{"formula": "CaBaF₄(11-20)", "sg": "No. 166", "case": "d_slab = 10.3 Å", "xc": "PET-MAD-S 1.6+D3(BJ) (machine-learned potential)", "surface energy [J/m2]": 0.55}